DFT results

We ran r2SCAN on Hg3(AsO4)I (space group Pc) and found that its total magnetic moment per atom is 0.00 Bohr magnetons per atom. We ran r2SCAN on NaMgVO4 (space group Cmcm) and found that its total magnetic moment per atom is 0.00 Bohr magnetons per atom. We ran r2SCAN on Gd4PdAs4 (space group R3m) (remark: the magnetic order is undecided) and found that its total magnetic moment per atom is 0.00 Bohr magnetons per atom. We ran HSEsol on cubic Cs3Sb (space group #225) and found that its total magnetic moment per atom is 0.00 Bohr magnetons per atom. We ran r2SCAN on AcOsO4 (space group Cmc21) and found that its total magnetic moment per atom is 0.00 Bohr magnetons per atom. When orthorhombic MnNa2F4 (space group #55) is calculated with r2SCAN (remark: the magnetic order is undecided), the total magnetic moment per atom is 0.00 Bohr magnetons per atom. We ran PBE on tetragonal WKPN4 (space group #82) and found that its total magnetic moment per atom is 0.00 Bohr magnetons per atom. When Tl2Hg2CdTe4 (space group Cc) is calculated with PBEsol, the total magnetic moment per atom is 0.00 Bohr magnetons per atom. We ran r2SCAN on orthorhombic CuCo2Ge2 (space group #51) and found that its total magnetic moment per atom is 0.18 Bohr magnetons per atom. When orthorhombic HfK2S3 (space group #36) is calculated with PBE, the total magnetic moment per atom is 0.00 Bohr magnetons per atom. When orthorhombic RuI3 (space group #59) is calculated with r²SCAN+rVV10, the total magnetic moment per atom is 0.00 Bohr magnetons per atom. When Bi2GeO5 (space group Cmc21) is calculated with HSE06, the total magnetic moment per atom is 0.00 Bohr magnetons per atom.